Ruddlesden-Popper phase Ca$_4$Ti$_3$O$_{10}$, epitaxial (001) film, 0% in-plane biaxial strain, P21/c symmetry by DD-PBE0 on r2SCAN+rVV10 geometries (remark: not checked against measurements; the Ruddlesden-Popper cell can't hold tilts that may lower it) -> calculated band gap 4.05 eV
diffusion of Ag along the fcc Rh Σ5 (210)[001] symmetric tilt GB by r2SCAN meta-GGA (remark: this method missed its lab check) -> migration barrier of the pair of substitutional Ag and a vacancy on Rh sites (along [001]) 1.67 eV, migration barrier of the pair of substitutional Ag and a vacancy on Rh sites (along [1-20]) 1.86 eV, migration barrier of the Ag interstitial or interstitialcy (along [001]) 1.54 eV, migration barrier of the Ag interstitial or interstitialcy (along [1-20]) 2.09 eV
Sr$_5$Ti$_4$O$_{13}$:La,Al (RP structure, 1 La_Sr and 1 Al_Ti per 2 f.u.), minimum-energy arrangement found, unstressed, SG C2, Ruddlesden-Popper parent axes a ≤ b, single domain, T = 0 K, fixed strain by r2SCAN+rVV10 with PBEsol's Born charges and ε∞ (remark: this method missed its lab check; functionals disagree on whether it's polar; the cell is polar, so this may be a frozen ferroelectric's response) -> mean static permittivity 124, static permittivity along a 221, static permittivity along b 117, static permittivity along c 34.7
gallium(III) arsenide, Ir interstitial defect, q = +2, S = 1/2, approximate Cs symmetry by r2SCAN on HSE06 geometries -> net spin on all the As atoms 0.37 electrons, net spin on all the Ga atoms 0.18 electrons, net spin on all the Ir atoms 0.45 electrons
wurtzite-phase CdS (P6_3mc) with an In concentration of 2.8×10²⁰ cm⁻³ (1.39% of the Cd sites), regular array of uncharged dopant atoms, r2SCAN+rVV10-optimized cell of the undoped host, spin-orbit effects omitted by LAK on r2SCAN geometries (remark: the same calculation in HSE06 missed its lab check) -> calculated change in the band gap (undoped host with as many electrons in jellium) 0.000 eV, rise of the absorption edge (undoped host with as many electrons in jellium) 0.715 eV, optical effective mass (undoped host with as many electrons in jellium) 0.317 m_e, unscreened plasma energy (undoped host with as many electrons in jellium) 1.10 eV
α-cristobalite SiO2(101) with 4.9 single silanols per nm², band of the bend of OH bonded to Si (the highest in wavenumber of 3 such; one mode per cell) at the reacting site before the step O-Ru(C5H5)(CO)2* + H2O → O-Ru(OH)(CO)2* + CpH (earlier: RuCpEt(CO)2 binds at O-H and loses Et as C2H6), 1.6 nm² cell by r2SCAN+rVV10 (remark: not checked against measurements) -> infrared intensity (per cell, field normal to the surface) 51 km/mol
a single Ni adatom on Pt(111) under 3% of biaxial tension by RPBE (remark: not checked against measurements) -> hopping diffusion barrier in the easiest direction 0.248 eV
Al(N(CH3)2)2(EtCp) adsorbed on Al-terminated NiAl(100) by optB88-vdW//rev-vdW-DF2 (remark: the same calculation in rev-vdW-DF2 missed its lab check; an adsorbate's ring lies on the surface, and has nearly left its metal; some starts fell apart, so it may be short-lived) -> adsorption energy (negative if bound) -4.38 eV, formation energy (against Al(s), CH4(g), NH3(g) and H2(g)) 5.61 eV
(2×1)-reconstructed Si(100) surface with each dimer capped by one NH$_2$ and one H and all NH$_2$ on the same side of the row, band of the antisymmetric deformation of CH3 bonded to N (mixed with the antisymmetric deformation of CH3 bonded to C; 6 modes per cell) at the reacting site after the step N-H* + Hf(NEtMe)4 → N-Hf(NEtMe)3* + HNEtMe, cell area 1.2 nm² by DFT (PBEsol) (remark: not checked against measurements; the product may have lower forms; rough, from few k-points) -> infrared intensity (per cell, summed over both in-plane directions) 39 km/mol
amorphous Ga2O3, O atom (neighbours Ga at 1.83 Å (which has 4 O), Ga at 1.85 Å (4 O), Ga at 1.86 Å (5 O); 2.79 Å from the defect) at an O vacancy (charge +2; the missing O was bonded to 2 Ga; nearest metals Ga at 2.5 Å, Ga at 2.9 Å, Ga at 3.2 Å, Ga at 3.4 Å and Ga at 3.6 Å) by HSE06 on r2SCAN geometries (remark: such values missed their lab check; a learned potential made the glass; includes a lasting rearrangement of the glass) -> quadrupole coupling C_Q of ¹⁷O 6.72 MHz, field-gradient asymmetry η 0.37
solid Zr(C16H25NSi)(NMe2)2 (C16H25NSi has SMILES CC(C)(C)[N-][Si](C)(C)[c-]1cc2c(c1)C1CCC2C1), molecular crystal, space group Pbca, 8 formula units per primitive cell, an ordered model of a disordered crystal by rev-vdW-DF2 -> density 1.301 g/cm³, shortest lattice constant 10.464 Å, middle lattice constant 15.025 Å, longest lattice constant 28.505 Å
cubic SrTiO$_3$ (Pm-3m) with a 4.17% Cl fraction on the O sublattice (2.1×10²¹ cm⁻³), neutral dopants in a periodic supercell, undoped r2SCAN lattice parameters, without SOC by TASK on r2SCAN geometries (remark: the same calculation in HSE06 missed its lab check; forms that distort the whole host were lower) -> calculated change in the band gap (undoped host with as many electrons in jellium) 0.203 eV, optical effective mass (undoped host with as many electrons in jellium) 0.807 m_e, unscreened plasma energy (undoped host with as many electrons in jellium) 1.89 eV